Calculated properties

[transition-state theory with Eckart tunneling on r2SCAN-D4//ωB97X-D3(BJ)] gas-phase proton-transfer reaction Zn(C2H5)2 + HCl → Zn(C2H5)Cl + C2H6 (remark: the same calculation in ωB97M-V missed its lab check on rates): log10 of the bimolecular rate constant in cm³/(molecule·s) at 100 °C (high-pressure limit) = -13.6, log10 of the bimolecular rate constant in cm³/(molecule·s) at 200 °C (high-pressure limit) = -13.5, log10 of the bimolecular rate constant in cm³/(molecule·s) at 300 °C (high-pressure limit) = -13.4, log10 of the bimolecular rate constant in cm³/(molecule·s) at 400 °C (high-pressure limit) = -13.3
[transition-state theory with Eckart tunneling on r2SCAN-D4//ωB97X-D3(BJ)] gas-phase reaction H2O + cyclo[CH2SiH2CH2SiH2] → CH3SiH2CH2SiH2OH, second reactant: a molecular model of a carbosilane ring of two Si; surface modeled: a low-k organosilicate (remark: not checked against measurements): log10 of the bimolecular rate constant in cm³/(molecule·s) at 100 °C (high-pressure limit) = -29.9, log10 of the bimolecular rate constant in cm³/(molecule·s) at 200 °C (high-pressure limit) = -26.4, log10 of the bimolecular rate constant in cm³/(molecule·s) at 300 °C (high-pressure limit) = -24.1, log10 of the bimolecular rate constant in cm³/(molecule·s) at 400 °C (high-pressure limit) = -22.4
[transition-state theory with Eckart tunneling on ωB97M-V//ωB97X-D3(BJ)] the gas-phase protolysis SiCl(CH3)3 + CH3OH → SiCl(CH3)2(OCH3) + CH4 (remark: this method missed its lab check on rates): log10 of the bimolecular rate constant in cm³/(molecule·s) at 100 °C (high-pressure limit) = -36.1, log10 of the bimolecular rate constant in cm³/(molecule·s) at 200 °C (high-pressure limit) = -31.6, log10 of the bimolecular rate constant in cm³/(molecule·s) at 300 °C (high-pressure limit) = -28.6, log10 of the bimolecular rate constant in cm³/(molecule·s) at 400 °C (high-pressure limit) = -26.5
[transition-state theory with Eckart tunneling on ωB97M-V//ωB97X-D3(BJ)] gas-phase reaction MoO2Br2 + cyclo[NHSiH2NHSiH2] → MoO2(NHSiH2NHSiH2Br)Br, second reactant: a molecular model of a silazane ring of two Si; surface modeled: silicon nitride (remark: not checked against measurements; a structure keeps a stray imaginary mode; overstated, as the saddle lies below the reactants): log10 of the bimolecular rate constant in cm³/(molecule·s) at 100 °C (high-pressure limit) = -15.7, log10 of the bimolecular rate constant in cm³/(molecule·s) at 200 °C (high-pressure limit) = -15.7, log10 of the bimolecular rate constant in cm³/(molecule·s) at 300 °C (high-pressure limit) = -15.7, log10 of the bimolecular rate constant in cm³/(molecule·s) at 400 °C (high-pressure limit) = -15.7
[transition-state theory with Eckart tunneling on PBE0-D3(BJ)//ωB97X-D3(BJ)] gas-phase abstraction Ni(tmeda)Cl2 + H → Ni(tmeda)Cl + HCl, tmeda: tetramethylethylenediamine (remark: not checked against measurements; in ωB97M-V at 300 °C it's limited by collisions, so only an upper bound; overstated, as the saddle lies below the reactants): log10 of the bimolecular rate constant in cm³/(molecule·s) at 100 °C (high-pressure limit) = -8.7, log10 of the bimolecular rate constant in cm³/(molecule·s) at 200 °C (high-pressure limit) = -8.6, log10 of the bimolecular rate constant in cm³/(molecule·s) at 300 °C (high-pressure limit) = -8.6, log10 of the bimolecular rate constant in cm³/(molecule·s) at 400 °C (high-pressure limit) = -8.5
[transition-state theory with Eckart tunneling on r2SCAN-D4//ωB97X-D3(BJ)] the gas-phase silylation AlCl3 + SiH2Cl2 → Al(SiHCl2)Cl2 + HCl (remark: not checked against measurements): log10 of the bimolecular rate constant in cm³/(molecule·s) at 100 °C (high-pressure limit) = -34.6, log10 of the bimolecular rate constant in cm³/(molecule·s) at 200 °C (high-pressure limit) = -30.3, log10 of the bimolecular rate constant in cm³/(molecule·s) at 300 °C (high-pressure limit) = -27.4, log10 of the bimolecular rate constant in cm³/(molecule·s) at 400 °C (high-pressure limit) = -25.4
[transition-state theory with Eckart tunneling on ωB97M-V//ωB97X-D3(BJ)] gas-phase oxidative addition of Si2H6 to NiCl2 to form Ni(SiH3)2Cl2 (remark: this method missed its lab check on rates; spin-contaminated; part of the path wasn't followed, so the barrier may be higher; needs a change of spin, so may be far slower; may be far slower at low pressure; a path in another spin may be far faster): log10 k (k in cm³ molecule⁻¹ s⁻¹, 100 °C, singlet path, high-pressure limit) = -17.7, log10 k (k in cm³ molecule⁻¹ s⁻¹, 200 °C, singlet path, high-pressure limit) = -16.9, log10 k (k in cm³ molecule⁻¹ s⁻¹, 300 °C, singlet path, high-pressure limit) = -16.4, log10 k (k in cm³ molecule⁻¹ s⁻¹, 400 °C, singlet path, high-pressure limit) = -16.0
[transition-state theory with Eckart tunneling on PBE0-D3(BJ)//ωB97X-D3(BJ)] gas-phase insertion NbH3Cp2 + SiH2 → NbH2(SiH3)Cp2 (remark: the same calculation in ωB97M-V missed its lab check on rates; in ωB97M-V at 300 °C it's limited by collisions, so only an upper bound; overstated, as the saddle lies below the reactants; may be far slower at low pressure): log10 of the bimolecular rate constant in cm³/(molecule·s) at 100 °C (high-pressure limit) = -9.4, log10 of the bimolecular rate constant in cm³/(molecule·s) at 200 °C (high-pressure limit) = -9.3, log10 of the bimolecular rate constant in cm³/(molecule·s) at 300 °C (high-pressure limit) = -9.3, log10 of the bimolecular rate constant in cm³/(molecule·s) at 400 °C (high-pressure limit) = -9.2
[transition-state theory with Eckart tunneling on r2SCAN-D4//ωB97X-D3(BJ)] gas-phase silylation IrCp(CO)2 + SiH4 → Ir(SiH3)(CO)2 + CpH (remark: not checked against measurements; a lower saddle may exist): log10 of the bimolecular rate constant in cm³/(molecule·s) at 100 °C (high-pressure limit) = -29.0, log10 of the bimolecular rate constant in cm³/(molecule·s) at 200 °C (high-pressure limit) = -25.7, log10 of the bimolecular rate constant in cm³/(molecule·s) at 300 °C (high-pressure limit) = -23.5, log10 of the bimolecular rate constant in cm³/(molecule·s) at 400 °C (high-pressure limit) = -22.0
[transition-state theory with Eckart tunneling on PW6B95-D3(BJ)//ωB97X-D3(BJ)] gas-phase proton-transfer reaction TaF5 + CH3OH → Ta(CH3O)F4 + HF (remark: the same calculation in ωB97M-V missed its lab check on rates; overstated, as the saddle lies below the reactants): log10 of the bimolecular rate constant in cm³/(molecule·s) at 100 °C (high-pressure limit) = -13.5, log10 of the bimolecular rate constant in cm³/(molecule·s) at 200 °C (high-pressure limit) = -13.6, log10 of the bimolecular rate constant in cm³/(molecule·s) at 300 °C (high-pressure limit) = -13.6, log10 of the bimolecular rate constant in cm³/(molecule·s) at 400 °C (high-pressure limit) = -13.6
[transition-state theory with Eckart tunneling on PBE0-D3(BJ)//ωB97X-D3(BJ)] the gas-phase oxidative addition Mo(CO)5 + CH4 → MoH(CH3)(CO)5 (remark: the same calculation in ωB97M-V missed its lab check on rates; may be far slower at low pressure): log10 of the bimolecular rate constant in cm³/(molecule·s) at 100 °C (high-pressure limit) = -27.5, log10 of the bimolecular rate constant in cm³/(molecule·s) at 200 °C (high-pressure limit) = -24.3, log10 of the bimolecular rate constant in cm³/(molecule·s) at 300 °C (high-pressure limit) = -22.1, log10 of the bimolecular rate constant in cm³/(molecule·s) at 400 °C (high-pressure limit) = -20.5
[transition-state theory with Eckart tunneling on PW6B95-D3(BJ)//ωB97X-D3(BJ)] gas-phase abstraction Ir(acac)(cod) + H → Ir(CH3C(O)CHC(CH2)O)(cod) + H2, acac: acetylacetonate, cod: 1,5-cyclooctadiene (remark: not checked against measurements): log10 of the bimolecular rate constant in cm³/(molecule·s) at 100 °C (high-pressure limit) = -13.3, log10 of the bimolecular rate constant in cm³/(molecule·s) at 200 °C (high-pressure limit) = -12.8, log10 of the bimolecular rate constant in cm³/(molecule·s) at 300 °C (high-pressure limit) = -12.4, log10 of the bimolecular rate constant in cm³/(molecule·s) at 400 °C (high-pressure limit) = -12.1
[transition-state theory with Eckart tunneling on PBE0-D3(BJ)//ωB97X-D3(BJ)] the gas-phase abstraction SnCl2 + SiH3 → SnCl + SiH3Cl (remark: overstated, as the saddle lies below the reactants): log10 of the bimolecular rate constant in cm³/(molecule·s) at 100 °C (high-pressure limit) = -9.4, log10 of the bimolecular rate constant in cm³/(molecule·s) at 200 °C (high-pressure limit) = -9.5, log10 of the bimolecular rate constant in cm³/(molecule·s) at 300 °C (high-pressure limit) = -10.0, log10 of the bimolecular rate constant in cm³/(molecule·s) at 400 °C (high-pressure limit) = -10.4
[transition-state theory with Eckart tunneling on CCSD(T)//ωB97X-D3(BJ)] abstraction reaction WCl6 + CH3 → WCl5 + CH3Cl in the gas phase (remark: not checked against measurements; overstated, as the saddle lies below the reactants; strong spin-orbit coupling is left out; its basis overbinds saddles with such heavy atoms, so the barrier is probably too low): log10 of the bimolecular rate constant in cm³/(molecule·s) at 100 °C (high-pressure limit) = -12.3, log10 of the bimolecular rate constant in cm³/(molecule·s) at 200 °C (high-pressure limit) = -12.1, log10 of the bimolecular rate constant in cm³/(molecule·s) at 300 °C (high-pressure limit) = -11.9, log10 of the bimolecular rate constant in cm³/(molecule·s) at 400 °C (high-pressure limit) = -11.7
[transition-state theory with Eckart tunneling on r2SCAN-D4//ωB97X-D3(BJ)] gas-phase addition MoO2(acac)2 + H2O → MoO(acac)2(OH)2, acac: acetylacetonate (remark: not checked against measurements; may be far slower at low pressure): log10 of the bimolecular rate constant in cm³/(molecule·s) at 100 °C (high-pressure limit) = -26.3, log10 of the bimolecular rate constant in cm³/(molecule·s) at 200 °C (high-pressure limit) = -23.8, log10 of the bimolecular rate constant in cm³/(molecule·s) at 300 °C (high-pressure limit) = -22.1, log10 of the bimolecular rate constant in cm³/(molecule·s) at 400 °C (high-pressure limit) = -20.9
[transition-state theory with Eckart tunneling on PBE0-D3(BJ)//ωB97X-D3(BJ) (ωB97X-V for some structures)] gas-phase proton-transfer reaction WF6 + HCOOH → W(HCOO)F5 + HF (remark: the same calculation in ωB97M-V missed its lab check on rates): log10 of the bimolecular rate constant in cm³/(molecule·s) at 100 °C (high-pressure limit) = -22.7, log10 of the bimolecular rate constant in cm³/(molecule·s) at 200 °C (high-pressure limit) = -20.9, log10 of the bimolecular rate constant in cm³/(molecule·s) at 300 °C (high-pressure limit) = -19.7, log10 of the bimolecular rate constant in cm³/(molecule·s) at 400 °C (high-pressure limit) = -18.8
[transition-state theory with Eckart tunneling on PW6B95-D3(BJ)//ωB97X-D3(BJ)] NiH(tmeda)Cl + SiHCl3 product channel of the gas-phase Ni(tmeda)Cl2 + SiH2Cl2 reaction, tmeda: tetramethylethylenediamine (remark: not checked against measurements): log10 of the bimolecular rate constant in cm³/(molecule·s) at 100 °C (high-pressure limit) = -20.6, log10 of the bimolecular rate constant in cm³/(molecule·s) at 200 °C (high-pressure limit) = -19.5, log10 of the bimolecular rate constant in cm³/(molecule·s) at 300 °C (high-pressure limit) = -18.8, log10 of the bimolecular rate constant in cm³/(molecule·s) at 400 °C (high-pressure limit) = -18.4
[transition-state theory with Eckart tunneling on ωB97M-V//ωB97X-D3(BJ)] gas-phase abstraction Si(CH3)3(N(CH3)2) + H → Si(CH2)(CH3)2(N(CH3)2) + H2: log10 of the bimolecular rate constant in cm³/(molecule·s) at 100 °C (high-pressure limit) = -15.7, log10 of the bimolecular rate constant in cm³/(molecule·s) at 200 °C (high-pressure limit) = -14.8, log10 of the bimolecular rate constant in cm³/(molecule·s) at 300 °C (high-pressure limit) = -14.1, log10 of the bimolecular rate constant in cm³/(molecule·s) at 400 °C (high-pressure limit) = -13.6
[transition-state theory with Eckart tunneling on ωB97M-V//ωB97X-D3(BJ) (ωB97X-V for some structures)] gas-phase reaction MoO2Br2 + Si(NH2)4 → MoO(OSi(NH2)3)(NH2)Br2, second reactant: a molecular model of an amino group; surface modeled: silicon nitride (remark: not checked against measurements; another of the model's groups binds in the highest saddle, which may lie too low; overstated, as the saddle lies below the reactants): log10 of the bimolecular rate constant in cm³/(molecule·s) at 100 °C (high-pressure limit) = -15.2, log10 of the bimolecular rate constant in cm³/(molecule·s) at 200 °C (high-pressure limit) = -15.5, log10 of the bimolecular rate constant in cm³/(molecule·s) at 300 °C (high-pressure limit) = -15.6, log10 of the bimolecular rate constant in cm³/(molecule·s) at 400 °C (high-pressure limit) = -15.6
[transition-state theory with Eckart tunneling on ωB97M-V//ωB97X-D3(BJ)] abstraction reaction Zn(CH3)2 + OH → Zn(CH2)(CH3) + H2O in the gas phase (remark: overstated, as the saddle lies below the reactants): log10 of the bimolecular rate constant in cm³/(molecule·s) at 100 °C (high-pressure limit) = -10.3, log10 of the bimolecular rate constant in cm³/(molecule·s) at 200 °C (high-pressure limit) = -10.6, log10 of the bimolecular rate constant in cm³/(molecule·s) at 300 °C (high-pressure limit) = -10.7, log10 of the bimolecular rate constant in cm³/(molecule·s) at 400 °C (high-pressure limit) = -10.8
[transition-state theory with Eckart tunneling on PBE0-D3(BJ)//ωB97X-D3(BJ)] gas-phase formation of Ti(SiCl3)Br3 and SiBrCl3 from TiBr4 and Si2Cl6 by silylation (remark: not checked against measurements): log10 of the bimolecular rate constant in cm³/(molecule·s) at 100 °C (high-pressure limit) = -45.5, log10 of the bimolecular rate constant in cm³/(molecule·s) at 200 °C (high-pressure limit) = -39.2, log10 of the bimolecular rate constant in cm³/(molecule·s) at 300 °C (high-pressure limit) = -35.0, log10 of the bimolecular rate constant in cm³/(molecule·s) at 400 °C (high-pressure limit) = -32.0
[transition-state theory with Eckart tunneling on PW6B95-D3(BJ)//ωB97X-D3(BJ)] abstraction reaction ZrF4 + CH3 → ZrF3 + CH3F in the gas phase (remark: not checked against measurements): log10 of the bimolecular rate constant in cm³/(molecule·s) at 100 °C (high-pressure limit) = -37.4, log10 of the bimolecular rate constant in cm³/(molecule·s) at 200 °C (high-pressure limit) = -32.0, log10 of the bimolecular rate constant in cm³/(molecule·s) at 300 °C (high-pressure limit) = -28.5, log10 of the bimolecular rate constant in cm³/(molecule·s) at 400 °C (high-pressure limit) = -26.0
[transition-state theory with Eckart tunneling on PBE0-D3(BJ)//ωB97X-D3(BJ)] gas-phase ligand-exchange reaction TaF5 + BCl3 → TaClF4 + BCl2F (remark: not checked against measurements; overstated, as the saddle lies below the reactants): log10 of the bimolecular rate constant in cm³/(molecule·s) at 100 °C (high-pressure limit) = -11.9, log10 of the bimolecular rate constant in cm³/(molecule·s) at 200 °C (high-pressure limit) = -12.5, log10 of the bimolecular rate constant in cm³/(molecule·s) at 300 °C (high-pressure limit) = -12.8, log10 of the bimolecular rate constant in cm³/(molecule·s) at 400 °C (high-pressure limit) = -13.0
[transition-state theory with Eckart tunneling on r2SCAN-D4//ωB97X-D3(BJ) (ωB97X-V for some structures)] insertion reaction WF6 + SiF2 → W(SiF3)F5 in the gas phase (remark: the same calculation in ωB97M-V missed its lab check on rates; may be far slower at low pressure): log10 of the bimolecular rate constant in cm³/(molecule·s) at 100 °C (high-pressure limit) = -19.7, log10 of the bimolecular rate constant in cm³/(molecule·s) at 200 °C (high-pressure limit) = -18.4, log10 of the bimolecular rate constant in cm³/(molecule·s) at 300 °C (high-pressure limit) = -17.6, log10 of the bimolecular rate constant in cm³/(molecule·s) at 400 °C (high-pressure limit) = -17.0